{"compound": "Cs1 F6 Fe1", "space_group": "R-3m", "system": "same cell size and shape as CsOsF6", "method": "HSE06", "⟨d_NN⟩ [angstrom]": 1.940, "average nearest-neighbor distance at the 6-coordinate Fe site [angstrom]": 1.744}
{"compound": "CaF2-type nickel disilicide", "system": "sheared by +2.25% between the [110] and [001] axes", "method": "r2SCAN", "⟨d_NN⟩ [angstrom]": 2.318, "minimum first-shell distance around Ni [angstrom]": 2.318, "maximum first-shell bond length around nickel [angstrom]": 2.345}
{"compound": "Ca1 Ga2 Mg2 N4", "space_group": "Cm", "system": "same cell size and shape as CaMg2Al2N4", "method": "r2SCAN", "⟨d_NN⟩ [angstrom]": 2.007, "average nearest-neighbor distance at the 4-coordinate Ga site [angstrom]": 1.944}
{"compound": "ordered Mg0.25Cd0.5Hg0.25Se", "space_group": "P3m1", "system": "same cell size and shape as MgCd2HgS4", "method": "r2SCAN", "⟨d_NN⟩ [angstrom]": 2.517, "average nearest-neighbor distance at the 4-coordinate Se site [angstrom]": 2.530}
{"compound": "In7P6Sb", "space_group": "R3m", "system": "+3% shear strain between [1-100] and [11-20]", "method": "r2SCAN", "⟨d_NN⟩ [angstrom]": 2.572, "minimum first-shell distance around P [angstrom]": 2.541, "maximum first-shell bond length around phosphorus [angstrom]": 2.594}
{"compound": "Ni1 Ru5", "space_group": "P-6m2", "system": "same cell size and shape as Ru5Pt", "method": "r2SCAN", "⟨d_NN⟩ [angstrom]": 2.658, "average nearest-neighbor distance at the 12-coordinate Ni site [angstrom]": 2.686}
{"compound": "Ag3 Ga1", "space_group": "P-6m2", "system": "same cell size and shape as AuAg3", "method": "r2SCAN", "⟨d_NN⟩ [angstrom]": 2.877, "average nearest-neighbor distance at the 12-coordinate Ga site [angstrom]": 2.886}
{"compound": "ZrS2", "space_group": "P63mc", "system": "+3.6% uniaxial strain along [0001], other dimensions held", "method": "HSE06+D3", "⟨d_NN⟩ [angstrom]": 2.558, "minimum first-shell distance around Zr [angstrom]": 2.558, "maximum first-shell bond length around zirconium [angstrom]": 2.558}